DFT results

According to PBEsol, the band of the O-H stretch of hydrogen-bonded OH bonded to Si (the lower in wavenumber of 2 such; one mode per cell) at the reacting site before the step Ta-O-H* + HfCl4 → Ta-O-HfCl3* + HCl (earlier: TaCl5 binds at O-H and loses Cl as HCl, then H2O replaces the grafted group's Cl with OH, releasing HCl (four times)) on α-cristobalite SiO2(101) with 4.9 single silanols per nm² (1.6 nm² cell) (remark: such values missed their lab check in r2SCAN+rVV10) has a harmonic frequency of 2750 cm-1.
At the r2SCAN+rVV10 level, the band of the Si-N stretch of NH2 bonded to Si (mixed with the motion of the slab's own bonds; rock of NH2 bonded to Si; 7 modes per cell) at the reacting site after the step N-MoF5* + NH3 → N-MoF4(NH2)* + HF (earlier: MoF6 binds at N-H and loses F as HF; one surface proton had also moved) on NH2/NH-terminated β-Si3N4(0001) (6.0 NH2 nm⁻², 6.0 NH nm⁻²) (lateral cell size 1.5 nm²) (remark: such values missed their lab check in r2SCAN+rVV10; the product may have lower forms) shows a harmonic vibrational frequency (intensity-weighted average) of 883 cm-1 and a harmonic wavenumber after deuteration (H → D) of 824 cm-1.
At the r2SCAN+rVV10 level, the band of the bend of OH bonded to Ga and Hf (the higher in wavenumber of 2 such; one mode per cell) at the reacting site after the step O-HfCl3* + H2O → O-HfCl2(OH)* + HCl (earlier: HfCl4 binds at O-H and loses Cl as HCl) on amorphous InGaZnO4 with 6.9 OH per nm² (1.2 nm² cell) (remark: such values missed their lab check in r2SCAN+rVV10; one small patch, and a learned potential made the glass; other bonds also changed, which the equation doesn't show; the product may have lower forms) shows a harmonic frequency of 972 cm-1.
According to rev-vdW-DF2, the band of the symmetric C-H stretch of CH3 bonded to Ga (2 modes per cell) at the reacting site after the step GaMe3 → GaMe2* + Me* on bare (0001)-oriented Ru (lateral cell size 1.0 nm²) (remark: such values missed their lab check in r2SCAN+rVV10; the product may have lower forms) has a harmonic vibrational frequency (intensity-weighted average) of 2922 cm-1.
At the r2SCAN+rVV10 level, a gain peak (mostly the antisymmetric C-H stretch of CH3 bonded to In; the lower in wavenumber of 2 such) in the infrared difference spectrum (after less before, reacting groups only, field normal to the surface, 20 cm-1 line width) of the step O-H* + InMe3 → O-InMe2* + CH4 on hydroxylated monoclinic HfO2(-111), with 2.3 terminal OH and 2.3 bridging OH per nm² (1.3 nm² cell) (remark: such values missed their lab check in r2SCAN+rVV10; noisy force constants; the product may have lower forms) shows a harmonic frequency of 3086 cm-1.
At the r2SCAN+rVV10 level, the band of the bend of GeH bonded to three Ge (8 modes per cell) at the reacting site before the step S-H* + HfCl4 → S-HfCl3* + HCl on germanium (100)-(2×1) surface with one SH group and one hydrogen atom per dimer and the groups lined up on one side of the row (lateral cell size 1.3 nm²) shows a harmonic vibrational frequency (intensity-weighted average) of 548 cm-1 and a harmonic wavenumber after deuteration (H → D) of 391 cm-1.
At the rev-vdW-DF2 level, the band of the C-H stretch of CH bonded to two C and two W (mixed with the C-H stretch of CH bonded to two C and W; 2 modes per cell) at the reacting site after the step RuCp2 → Ru(C5H5)* + C5H5* on bare (110)-oriented W (lateral cell size 1.1 nm²) (remark: such values missed their lab check in r2SCAN+rVV10; the product may have lower forms) shows a harmonic vibrational frequency (intensity-weighted average) of 3081 cm-1.
At the HSE06 at r2SCAN's lattice level, a sulfur–copper defect pair (S_O–Cu_Zn) in wurtzite ZnO (P6_3mc) (charge +2, C1 symmetry, local vibrational mode: the 3rd highest of 3 found about its light atoms, mostly of atoms other than the defect's S, in a phonon gap) (remark: its lab check passed, but had no case like this) shows a harmonic vibrational frequency of 292 cm-1.
According to rev-vdW-DF2, the band of the rock of CH3 bonded to Si (mixed with the antisymmetric Si-C stretch of CH3 bonded to Si; the 2nd highest in wavenumber of 3 such; 2 modes per cell) at the reacting site after the step O-H* + SiMe3(NMe2) → O-SiMe3* + HNMe2 on (111) face of silicon with one OH grafted onto each outermost silicon atom (lateral cell size 1.2 nm²) (remark: an idealized termination; the product may have lower forms) has a harmonic vibrational frequency (intensity-weighted average) of 745 cm-1.
According to PBEsol, the band of the rock of CH3 bonded to N (the 4th highest in wavenumber of 4 such; 5 modes per cell) at the reacting site after the step SiMe2(NMe2)2 → SiMe2(NMe2)* + NMe2* on clean α-Al2O3(0001) surface (lateral cell size 1.4 nm²) (remark: such values missed their lab check in r2SCAN+rVV10; other bonds also changed, which the equation doesn't show; the product may have lower forms) has a harmonic vibrational frequency (intensity-weighted average) of 1087 cm-1.
At the r2SCAN level, C on S's site next to P on S's site in 2H-MoS2 (P63/mmc) (2H polytype, at the measured lattice, charge -1, C3v symmetry, local vibrational mode: the 2nd highest of 2) shows a harmonic vibrational frequency of 538 cm-1 and a harmonic LVM frequency (defect carbon as ¹³C instead of ¹²C) of 522 cm-1.
According to r2SCAN+rVV10, a gain peak (mostly the up-and-down vibration of H bonded to three Mo) in the infrared difference spectrum (after less before, reacting groups only, field normal to the surface, 20 cm-1 line width) of the step Me* → CH2* + H* (earlier: Me is adsorbed alone) on bare (110)-oriented Mo (lateral cell size 1.1 nm²) (remark: such values missed their lab check in r2SCAN+rVV10; the product may have lower forms) has a harmonic frequency of 1224 cm-1.
According to PBEsol at r2SCAN's lattice, P on S's site in zinc-blende ZnS (F-43m) (charge +3, C1 symmetry, local vibrational mode: the 2nd highest of 4 found about its light atoms, mainly a stretch of S-P) (remark: the defect has a further local mode, which wasn't calculated; the cell may be too small) has a vibrational wavenumber in the harmonic approximation using a cell with 64 sites and a single k point of 404 cm-1.
According to RPBE at r2SCAN's lattice, a magnesium–lithium defect pair (Mg_Ga–Li_Ga) in hexagonal GaN (charge -1, C1 but nearly Cs symmetry, local vibrational mode: the 2nd highest of 5, in a phonon gap) (remark: its lab check passed, but had no case like this) has a harmonic vibrational frequency of 492 cm-1.
According to PBEsol, the band of the umbrella of CH3 bonded to N (one mode per cell) at the reacting site before the step SiMe3* → SiMe2* + Me* (earlier: SiMe3(NMe2) dissociates at its bond to NMe2) on bare (111)-oriented Al (lateral cell size 1.1 nm²) (remark: such values missed their lab check in r2SCAN+rVV10) has a harmonic frequency of 1347 cm-1.